DFT results

Task: estimate the DD-r2SCAN result for the Sn_Ga–N_O pair in InGaZnO₄ (space group P2/m) (ordered cation sublattice, most stable configuration taken separately for each charge state) (remark: not checked against measurements).
Answer: relaxation volume (charge +1, Fermi level at the valence band top) 11.6 Å³ and relaxation volume (charge +1, Fermi level at the conduction band bottom) 15.2 Å³

Task: estimate the r2SCAN+rVV10 result for the reaction P=O + NH3 → P(NH2)-OH of one molecule with one P=O bond in amorphous phosphosilicate with a 1:8 phosphorus-to-silicon atom ratio (represented by Si₃₂P₄O₇₄) (representative site with d(P=O) = 1.46 Å, nearest-neighbour O at 1.46, 1.55, 1.57 and 1.58 Å from the attacked P, =O atom bound to 1 P) (remark: barely checked against measurements; the glass is a bond-switching model; other bonds change too; probably about 0.2 eV too low, to judge by coupled cluster on molecules; includes the molecule's move from another atom, where it may react more easily).
Answer: activation barrier (from the molecule's lowest state beside the bond) 1.64 eV

Task: estimate the ωB97M-V/SMD//B3LYP-D4 result for Si-Si cleavage by F⁻(aq) in SiGeSn modeled as the Si(SiH₃)(SnH₃)(OH)-SiH₃ cluster (1 M etchant, 3 more waters treated explicitly, associative channel) (remark: this method missed its lab check).
Answer: Gibbs energy of the reactant complex relative to the separated reactants (25 °C) 20.2 kJ/mol, Gibbs energy of the first transition state relative to the separated reactants (Si-F forms, 25 °C) 36.8 kJ/mol, Gibbs energy of the first intermediate relative to the separated reactants (adduct, 25 °C) 15.1 kJ/mol, Gibbs energy of the second transition state relative to the separated reactants (Si-Si breaks, 25 °C) 68.1 kJ/mol, Gibbs energy of the second intermediate relative to the separated reactants (with the bond broken and a new group on the center, 25 °C) 56.0 kJ/mol and Gibbs energy of the third transition state relative to the separated reactants (H transfer, 25 °C) 56.0 kJ/mol

Q: What does RPBE//rev-vdW-DF2 give for O2 adsorbed on Ru(0001) precovered with 1.3 dmbd per nm² (1.59 nm² cell, dmbd: 2,3-dimethylbutadiene) (remark: the same calculation in rev-vdW-DF2 missed its lab check on clean surfaces; an adsorbed state may be short-lived)?
A: The adsorption energy (negative if bound) is -1.52 eV.

Task: estimate the rev-vdW-DF2 result for an adlayer of atomic C on Si-terminated IrSi(011) (axes b < a < c) (1.57 nm² cell) (remark: not checked against measurements; the surface itself rearranges; lies above a mixture of thinner and denser layers in rev-vdW-DF2).
Answer: mean formation energy per adsorbate (7.6 per nm², against CH4(g) and H2(g)) 2.91 eV

Q: What does hybrid DFT (HSE06) give for an O vacancy in a stack of monoclinic ZrO₂(010) sandwiched between TiN(001) electrodes (interface 1, 2.0 Å from the electrode's outermost plane, site bonded to 1 Ti and 2 Zr, 9.2×10¹³ /cm²) (remark: one site in one model; not checked against measurements)?
A: The formation energy at the electrode's Fermi level (against O2 molecules) is 5.93 eV, the scavenging energy to move this site's O into the electrode (negative if favourable) (in a vacancy of N that the electrode already has) is 1.95 eV and the energy to move this site's O to the nearer interface (negative if favourable) is 0.59 eV.

Q: What does r2SCAN+rVV10 give for the reaction Ru(tmm)(CO)3 → RuC7H6O3(NH2)* (in which the surface's Si-N bond parts, with what it took from the surface in brackets; Ru(tmm)(CO)3 = tricarbonyl(trimethylenemethane)ruthenium) on amorphous Si₃N₄ with 4.3×10¹⁴ cm⁻² NH₂ and 4.3×10¹⁴ cm⁻² NH (1.16 nm² periodic slab model) (remark: its edge-sharing tetrahedra may be unusually reactive; one patch of a glass that a learned potential made; the slab has a lower form)?
A: The length of the new O-Si bond in the product is 1.68 Å and the length of the new C-N bond in the product is 1.32 Å.

Q: What does LAK on r2SCAN geometries give for an In atom (bonded to 5 O; 3.42 Å from the defect) at an O vacancy (charge +2; the missing O was bonded to 3 In; nearest metals In at 1.7 Å, In at 2.3 Å, In at 2.4 Å, In at 3.1 Å and In at 3.3 Å) in amorphous In-Ga-Zn oxide (In:Ga:Zn = 10:1:1) (remark: such values missed their lab check, which had only other elements; a learned potential made the glass; includes a lasting rearrangement of the glass)?
A: The quadrupole coupling C_Q of ¹¹⁵In is 131 MHz.

Q: What does r2SCAN-D4//ωB97X-D3(BJ) give for the gas-phase dissociative ionization e⁻ + Ga(MeCp)Me → Ga(MeCp) + CH3⁺ + 2 e⁻ (remark: not checked against measurements)?
A: The thermochemical threshold energy at 0 K is 10.45 eV.

Q: What does optB88-vdW//rev-vdW-DF2 give for the reaction Mo((CH3)3CN)2(N(CH3)2)2(g) + NH3(g) → Mo(s) + 5 CH3NCH2(g) + 2 CH4(g) (remark: this method missed its lab check, putting depositions too far uphill)?
A: The electronic reaction energy is 5.12 eV, the reaction free energy with each gas at 1 bar (200 °C) is 0.85 eV, the reaction free energy with each gas at 1 bar (300 °C) is 0.07 eV and the reaction free energy with each gas at 1 bar (400 °C) is -0.71 eV.

Q: What does r2SCAN ΔSCF on r2SCAN+rVV10 geometries give for a surface Ge atom (bonded to 3 Si, and to Mo of the adsorbate; level with the adsorbate-free surface's top heavy atom) beside reacted MoO2Cl2 (split into Cl2HMoO (with H from the slab, on Ge) and O (on Si)) on Si0.5Ge0.5(100)-(2×1), with one H on each dimer atom (coverage 0.82 per nm²) (remark: its lab check passed, but had no case like this; one random arrangement of the alloy; a 3p hole stands in for the 3d one; other products may be lower)?
A: The core-level Ge 3d5/2 binding energy (from the vacuum level of the adsorbate-free surface, calibrated to one measured line) is 33.77 eV, the core-level Ge 3d5/2 binding-energy shift (relative to the substrate's own line) is 0.14 eV, the initial-state part of the Ge 3d5/2 shift (relative to the substrate's own line) is 0.08 eV and the final-state (screening) part of the Ge 3d5/2 shift (relative to the substrate's own line) is 0.06 eV.

Q: What does DFT (r2SCAN) give for an O atom (bonded to 1 In and 2 Ga; 3.62 Å from the defect) at an O vacancy holding one H (charge +1; as H on metal; the missing O was bonded to 2 In, 1 Ga and 1 Zn; nearest metals In at 2.1 Å, In at 2.2 Å, Ga at 2.2 Å, Zn at 2.6 Å and Zn at 3.6 Å) in amorphous InGaZnO_x (In/Ga/Zn molar ratio 1/3/2) (remark: not checked against measurements; a learned potential made the glass; without the cell's charged background, about 0.2 eV higher per unit of positive charge; with the core hole its sign may differ)?
A: The initial-state O 1s binding-energy shift (relative to its element's mean in the defect-free film) is 0.62 eV and the initial-state O 1s binding-energy shift (relative to the same atom without the defect) is 0.00 eV.

Q: What does transition-state theory on rev-vdW-DF2//r2SCAN+rVV10 give for the reaction O-H* + SiH2(NHtBu)2 → O-SiH2(NHtBu)* + tBuNH2 (first ligand exchange) on hydroxyl-terminated α-Al₂O₃(0001), 15.3 bridging OH per nm² (1.37 nm² simulation cell) (remark: r2SCAN+rVV10 missed its lab check on barriers; a higher saddle may lie on the way)?
A: The log10 of the rate constant of crossing the barrier in s⁻¹ (from the adsorbed state, 100 °C) is 1.3, the log10 of the rate constant of crossing the barrier in s⁻¹ (from the adsorbed state, 200 °C) is 3.6, the log10 of the rate constant of crossing the barrier in s⁻¹ (from the adsorbed state, 300 °C) is 5.1 and the log10 of the rate constant of crossing the barrier in s⁻¹ (from the adsorbed state, 400 °C) is 6.1.

Task: estimate the r2SCAN ΔSCF on r2SCAN+rVV10 geometries result for a C atom (in C5H10O2; bonded to 4 C) of reacted tBuCOOH (turned into C6H13O2 (with CH3 from the slab, on Si)) on (101) surface of α-cristobalite SiO₂ bearing 2.4 trimethylsiloxy and 2.4 OH groups per square nanometer (θ = 0.61 nm⁻²) (remark: not checked against measurements; one of several forms of this termination; other products may be lower).
Answer: core-level C 1s binding-energy shift (relative to C bonded to 4 C in gaseous tBuCOOH) -1.10 eV, initial-state part of the C 1s shift (relative to C bonded to 4 C in gaseous tBuCOOH) -0.26 eV and final-state (screening) part of the C 1s shift (relative to C bonded to 4 C in gaseous tBuCOOH) -0.84 eV

Task: estimate the ωB97M-V//ωB97X-D3(BJ) result for gaseous SiMe2Ph (name: dimethyl(phenyl)silicon) (remark: not checked against measurements).
Answer: vertical ionization energy 6.71 eV, adiabatic ionization energy 5.76 eV, vertical electron affinity 0.64 eV, adiabatic electron affinity 1.20 eV and anion vertical detachment energy 1.70 eV

Q: What does a mean-field microkinetic model on rev-vdW-DF2 (worse than guessing on published processes) give for thermal ALD of NiAl on Al/Ni-terminated NiAl(110) from Ni(iPr-dad)2, then AlH3(N(CH3)3) (doses: 10 Pa for 2 s then 100 Pa for 10 s, with 5 s purges, iPr-dad: 1,4-diisopropyl-1,4-diazabutadiene) (remark: this model missed its lab check; the model has no sink for the precursor's carbon, so any that stays limits growth; the cycles deposit an excess of the co-reactant's metal, with solid AlN favoured; the co-reactant alone keeps depositing its own metal)?
A: The net Al growth per cycle (200 °C) is 1.3e+07 atoms/nm², the net Ni growth per cycle (200 °C) is 0.013 atoms/nm², the net Al growth per cycle (300 °C) is 1.2e+07 atoms/nm² and the net Ni growth per cycle (300 °C) is 0.12 atoms/nm².

Task: estimate the ωB97X-D3(BJ) result for gaseous Ir(NMe2)⁻ (doublet, anion of: (dimethylamido)iridium).
Answer: Ir-N distance 1.941 Å

Task: estimate the r2SCAN+rVV10 result for the etch step (*Si)2(*SiBr)SiBr + HCl(g) → (*Si)2SiBrCl + *SiHBr (HCl breaking the Si-Si dimer bond) on Si(100)(2×1) with two Br atoms per dimer (one on each Si) (lateral cell size: 1.18 nm²) (remark: not checked against measurements).
Answer: adsorption energy before reaction (negative if bound) -0.20 eV and reaction energy (from the separated reactants to the product) 0.43 eV

Q: What does r2SCAN+rVV10 give for one triplet O2 molecule in OSG network (SiCOH) of composition Si₃₀C₁₀O₅₅H₃₀ with a third as many CH3 groups as silicon atoms (at one cell's bottleneck, in a ring of 8 Si and 8 O atoms, centred 1.38 Å from the nearest atom of the undisturbed glass, closest contact O to H 2.36 Å, at the transition state) (remark: the glass is a bond-switching model; the search can miss sites where the gas takes an electron or reacts)?
A: The harmonic wavenumber of the guest with the glass held still (highest mode) is 1630 cm-1, the harmonic wavenumber of the guest with the glass held still (2nd highest mode) is 230 cm-1, the harmonic wavenumber of the guest with the glass held still (3rd highest mode) is 220 cm-1, the harmonic wavenumber of the guest with the glass held still (4th highest mode) is 140 cm-1 and the harmonic wavenumber of the guest with the glass held still (5th highest mode) is 100 cm-1.

Q: What does transition-state theory on rev-vdW-DF2//r2SCAN+rVV10 give for MoOCl4 adsorbed on a full inhibitor layer of butylphosphonic acid (bound by BuPO3H2 → PC4H10O3* + ½ H2; 5.4 per nm²) on bare (110) face of tungsten (surface cell area 1.48 nm², p = 10 Pa) (remark: not checked against measurements; each molecule is taken to wait as the bound ion; the adsorbed precursor is ionized, so this holds only at about one per cell; with estimated vibrations)?
A: The log10 of the equilibrium fractional coverage by the intact molecule, ignoring reactions (400 °C) is 0.0.

Task: estimate the r2SCAN-D4//ωB97X-D3(BJ) result for cleavage of the IrOCl–O bond in gas-phase IrO₂Cl (remark: not checked against measurements).
Answer: bond dissociation energy at 0 K 5.23 eV

Q: What does DFT (PBEsol) give for Beᵢ migration in CuAu-type In₀.₅Ga₀.₅As (an ordered alloy, path: the lowest for long-range travel within one plane, charge +2) (remark: a rival form or path lies close; not checked against measurements)?
A: The migration volume (positive if pressure raises the barrier) is -0.1 Å³, the slope of the migration barrier with tensile biaxial strain in the (001) plane is -1 meV/%, the slope of the migration barrier with tensile strain under uniaxial stress along [100] of the tetragonal cell (minimum over orientations) is -12 meV/% and the slope of the migration barrier with tensile strain under uniaxial stress along [100] of the tetragonal cell (maximum over orientations) is 11 meV/%.

Task: estimate the PBE0-D3(BJ)/SMD//B3LYP-D4 result for the aqueous cleavage of the Si-O bond of Si(CH3)2F-OSiH3 (a cluster model of a low-k organosilicate) by HF (3 further explicit waters, etchant at 1 mol/L, associative path) (remark: this method missed its lab check).
Answer: Gibbs energy of the reactant complex relative to the separated reactants (25 °C) 28.9 kJ/mol, Gibbs energy of the first transition state relative to the separated reactants (Si-F forms and 2 H transfers, 25 °C) 68.6 kJ/mol, Gibbs energy of the intermediate relative to the separated reactants (adduct, 25 °C) 70.8 kJ/mol, Gibbs energy of the second transition state relative to the separated reactants (Si-O breaks and H transfer, 25 °C) 71.6 kJ/mol and Gibbs energy of the product complex relative to the separated reactants (25 °C) 23.5 kJ/mol

Q: What does optB86b-vdW on r2SCAN geometries give for W solute in Ir (space group Fm-3m) (remark: the same calculation in r2SCAN missed its lab check on differences between solutes)?
A: The equilibrium activation energy of diffusion by vacancies, from its most stable site is 4.85 eV.

Task: estimate the RPBE//rev-vdW-DF2 result for the reaction Co(iPr-amd)2* → Co(iPr-amd)* + iPr-amd* on Co(0001) (iPr-amd: N,N'-diisopropylacetamidinate) (remark: may be bound too weakly, as this method favours another spin; DFT didn't follow the whole path; the reactant is unbound in this method, so this means little).
Answer: activation barrier from the adsorbed reactant 1.03 eV

Q: What does CCSD(T)//ωB97X-D3(BJ) give for the gas-phase DEA reaction CFClI₂ + e⁻ → CFI₂ + Cl⁻ (remark: not checked against measurements)?
A: The thermochemical threshold energy at 0 K is -0.44 eV.

Task: estimate the PBEsol ΔSCF on r2SCAN+rVV10 geometries result for a surface Ti atom (bonded to H and 8 Si, and to C and Al of the adsorbate; 0.1 Å above the adsorbate-free surface's top heavy atom) beside reacted AlMe2Cl (inserted into a surface bond) on clean (001) face of TiSi₂ in the C54 structure (θ = 0.64 nm⁻²) (remark: its lab check passed, but had no case like this; the thin slab distorts; the surface is metastable, as it has a lower form; other products may be lower).
Answer: core-level Ti 2p3/2 binding-energy shift (relative to the substrate's own line) 0.63 eV

Q: What does DFT (r2SCAN) give for the N_C–B_Si pair in 3C-SiC (space group F-43m) (ground-state configuration in each charge state) (remark: not checked against measurements)?
A: The lowest principal value of the elastic dipole (positive if it expands the crystal) (charge 0) is -15.0 eV, the middle principal value of the elastic dipole (positive if it expands the crystal) (charge 0) is -15.0 eV and the highest principal value of the elastic dipole (positive if it expands the crystal) (charge 0) is 0.0 eV.

Q: What does r2SCAN+rVV10//rev-vdW-DF2 give for the reaction SiCl2SiCl3* → SiCl3* + SiCl2* on Si-terminated tetragonal MoSi2(112) precovered with 7.3 N per nm² (periodic surface cell of 1.24 square nanometres) (remark: the same calculation in rev-vdW-DF2 missed its lab check on clean surfaces' barriers; the layer has a lower arrangement that the search missed; the surface itself rearranges; may include a further rebuilding of the surface; a lower path, on which other bonds change too, may exist; the clean surface's value is doubtful)?
A: The energy of the transition state less that on the clean surface, both relative to the gas is 1.08 eV.

Task: estimate the B3LYP-D4/C-PCM result for the first activated complex in the rupture of the Si-O bond of the SiO₂ model cluster SiF₃-OSiH₃ by the combined action of HF and H₃O⁺ in aqueous medium (3 further explicit waters, etchant at 1 mol/L, its parts already together, associative path; at this point: Si-F forms and H transfer).
Answer: Si-O distance (bond to the leaving group) 1.596 Å, magnitude of the imaginary frequency 153 cm-1, Si-F distance (forming bond) 2.270 Å and angle between the forming bond and the bond to the leaving group 82 degrees

Task: estimate the RPBE ΔSCF on r2SCAN+rVV10 geometries result for an O atom (in C4O4W; bonded to C; one of 2 alike) of reacted W(CO)6 (split into C4O4W (on Al and Ru) and 2 × CO (on Ru)) on RuAl(110) (clean surface) (θ = 1.00 nm⁻²) (remark: its lab check passed, but had no case like this; other products may be lower; a charge-transfer final state, so the main line may lie higher).
Answer: core-level O 1s binding energy (from the Fermi level, calibrated to one measured line) 531.98 eV

Q: What does PBE0-D3(BJ)//ωB97X-D3(BJ) give for the gas-phase dissociative electron attachment e⁻ + WCp2 → WCp + Cp⁻ (remark: not checked against measurements; a ground state's spin is unsure; a structure keeps a stray imaginary mode)?
A: The thermochemical threshold energy at 0 K is 4.10 eV.